{"formula": "Cl replacing Si at the (114)[1-10] STGB in C11b MoSi2", "case": "substituting for Si 2.5 Å from the boundary plane, one solute atom per 0.81 nm²", "xc": "r²SCAN", "remark": "not checked against measurements", "energy of the segregated solute minus that of the solute on a substitutional site in bulk MoSi2 [eV]": -0.73}